Computed values

single Hf adatom at an A step (with a square microfacet) of Ag(111) / transition-state theory on r2SCAN+rVV10 (remark: this method missed its lab check on barriers; the adatom is metastable, as it's lower once it enters or rearranges the surface; only a scale, as the barrier is under 3 kT) / terrace diffusion hop rate per path at 100 °C 1.1e+11 s⁻¹ / terrace diffusion hop rate per path at 250 °C 2.2e+11 s⁻¹ / terrace diffusion hop rate per path at 400 °C 3.3e+11 s⁻¹
the reaction SiH3N(CH3)2* → SiH2N(CH3)2* + H* on Si-terminated C54-TiSi2(111) precovered with 5.9 I per nm², 1.36 nm² cell / RPBE//rev-vdW-DF2 (remark: the layer has a lower arrangement that the search missed; the saddle has no imaginary mode on a rigid slab; the surface itself rearranges; any barrier to entering the layer is left out) / E_TS − E(gas-phase reactant) 2.30 eV
Zr(NEtMe)4 adsorbed on bare GaN(10-10), coverage 0.55 per nm², intact / r2SCAN+rVV10 (remark: not checked against measurements; partly dissociated, with a bond stretched by over 18%) / adsorption energy E_ads (negative = exothermic) -4.70 eV
otherwise clean GaP(110), reaction C2H5* + H* → C2H6(g) (recombinative desorption) at two top atoms that face each other across a trough (Ga-C2H5 and P-H), 1.25 nm² cell / r2SCAN+rVV10 (remark: not checked against measurements) / ΔE_rxn (to separated products) -0.24 eV / ΔE_rxn to the adsorbed products, prior to product desorption -0.52 eV / ΔE for desorption of the volatile product 0.28 eV
layered Y-doped Pca2₁ HfO2, Y on 6.25% of cation sites filling adjacent cation planes ⊥ b in turn, with compensating vacancies on 1.56% of O sites, stress-free, Hf30Y2O63 cell, single domain, axis 1 the long one and 3 along the polarization as counted from fluorite / r²SCAN (remark: not checked against measurements) / piezoelectric tensor component e33 -1.40 C/m2 / piezoelectric tensor component e31 -1.81 C/m2 / piezoelectric tensor component e32 -1.53 C/m2 / piezoelectric tensor component e15 -0.30 C/m2 / piezoelectric tensor component e24 0.57 C/m2
amorphous In-Ga-Zn oxide (In:Ga:Zn = 1:2:1), O atom (bonded to 2 In, 1 Ga and 1 Zn at 1.86 to 2.35 Å), defect-free, quenched sample 6 / r²SCAN (remark: such values missed their lab check; a learned potential made the glass) / ¹⁷O C_Q -3.49 MHz / asymmetry parameter η of the electric field gradient tensor 0.53
4H-carborundum, Li replacing C, 4H polytype, quasi-cubic (k) C site, charge +1, Li relaxed off the site, like an interstitial beside a vacancy, no free-carrier scattering, 1e20 defects/cm³ / PBEsol (partly with r2SCAN force constants) + T-matrix and Boltzmann transport (remark: the same calculation in r2SCAN missed its lab check on dopants that give free carriers; the defect's scattering is probably a little low; from a small supercell, whose images affect the defect strongly; sensitive to a small gap between the defect's levels) / avg. phonon-defect scattering rate (ΔIFC only, f = 2 THz) 2.2 ns⁻¹ / avg. phonon-defect scattering rate (ΔIFC only, f = 3 THz) 18 ns⁻¹ / avg. phonon-defect scattering rate (ΔIFC only, f = 4 THz) 150 ns⁻¹ / avg. phonon-defect scattering rate (ΔIFC only, f = 6 THz) 230 ns⁻¹ / avg. phonon-defect scattering rate (ΔIFC only, f = 8 THz) 170 ns⁻¹ / avg. phonon-defect scattering rate (ΔIFC only, f = 12 THz) 170 ns⁻¹
silanol-terminated SiO2(101) in the α-cristobalite structure, α_OH = 4.9 OH/nm² (single silanols only), reaction O-Mn(EtCp)* + H2S → O-Mn(SH)* + EtCpH (co-reactant's ligand exchange; following O-H* + Mn(EtCp)2 → O-Mn(EtCp)* + EtCpH; the grafted Mn is bonded to one O and one OH of the surface), 1.63 nm² cell / rev-vdW-DF2//r2SCAN+rVV10 (remark: r2SCAN+rVV10 missed its lab check on barriers) / activation barrier from the adsorbed state 0.49 eV / apparent activation energy (TS relative to the separated reactants) 0.01 eV / reverse activation energy from the adsorbed products 0.58 eV / overall barrier height, largest energy difference between any state and a later, higher one, counting desorption 0.75 eV
bare Co(0001) slab, surface Co atom (bonded to 9 Co, and to N of the adsorbate; 0.2 Å above the adsorbate-free surface's top heavy atom) beside intact adsorbed HNMe2, coverage 1.19 per nm² / r2SCAN ΔSCF on r2SCAN+rVV10 geometries (remark: its lab check passed, but had no case like this; its calibration, in a metal, may not carry over; about the mean of a spin-split line) / Co 2p3/2 core-level binding energy relative to E_F (calibrated against one experimental peak) 778.34 eV
monoclinic HfO2 [P21/c], Sc on Hf's site next to Y on Hf's site, charge 0, atom: Y with 7 O at 2.17 to 2.36 Å, part of the defect / PBEsol ΔSCF on r2SCAN geometries (remark: such values missed their lab check, which had only other elements) / Y 3d BE shift referenced to the yttrium-on-hafnium defect with charge -1 0.35 eV
cubic aluminium [Fm-3m], substitutional Ir / RPBE on r2SCAN geometries (remark: not checked against measurements) / Ir defect formation energy (reference: elemental bulk Ir) -1.82 eV
breaking of the Ti-O bond in a cluster model of TiO2, Ti(OH)F2-OTi(OH)3, on reaction with HF in the aqueous phase, 3 further explicit waters, etchant at 1 mol/L, a path on which the metal first binds the new group / ωB97M-V/SMD//B3LYP-D4 (remark: this method missed its lab check; rough, as its top isn't a saddle; the metal has fewer neighbors than in many solids, so may react far more easily than its film; the metal may hold too few waters; ωB97M-V's barriers on metals are below measured ones; forms with a further bridge, which can be much lower, were left out) / ΔG‡ at 25 °C (maximum rise in G from the reactants or any prior minimum) 59.4 kJ/mol / log10 of the pseudo-first-order Eyring rate constant per bond in s⁻¹ at 25 °C and 1 mol/L etchant 2.4